amorphous 3:1:1 indium-gallium-zinc oxide, O atom (bonded to 4 In; 2.95 Å from the defect) at an O vacancy (charge +2; the missing O was bonded to 2 In, 1 Ga and 1 Zn; nearest metals Zn at 2.3 Å, In at 2.5 Å, In at 2.7 Å, Ga at 2.9 Å and In at 3.1 Å)
functional: r²SCAN
remark: such values missed their lab check; a learned potential made the glass
C_Q (e²qQ/h) of ¹⁷O: 1.82 MHz
asymmetry parameter of the nuclear quadrupole interaction: 0.56

antipolar orthorhombic (Pbca) HfO2 with uncompensated vacancies on 3.12% of the O sites, clamped to the polar phase's (001) plane at +2% biaxial strain, in its own lowest orientation, Hf32O62 cell
functional: r2SCAN+rVV10
V/N_cation: 33.49 Å³
σ∥ (mean in-plane stress, tensile positive): 8.1 GPa

amorphous SiO2/amorphous InGaZnO4 heterostructure, Ga atom (bonded to 3 O at 1.80 to 1.83 Å and 1 F at 1.91 Å; bonded to the added F; 5.8 Å into the amorphous InGaZnO4 from the interface) at an O vacancy with added F (charge +1; 6.4 Å into the amorphous InGaZnO4 from the interface) in a stack
functional: HSE06 ΔSCF
remark: atoms' shifts narrowly missed their lab check; one small model of the interface
defect-induced shift in the Ga 2p binding energy of the same atom: 0.94 eV

regular Si-O bond near the interface of HfO2/nitrided SiO2 on Si(001), 1.4 Å into the amorphous SiO2 from interface 2, the first interface of SiO2 with HfO2, total charge 0, reaction: among the atoms of Si-O + a free H atom, a step that breaks Hf-O and Hf-O and forms Hf-O, Hf-O, Hf-O and O-H
functional: HISS
remark: one path at one site in one model; may include a change elsewhere in the stack; not checked against measurements
relative energy of the initial state, neutral site plus free H atom as reference: 0.01 eV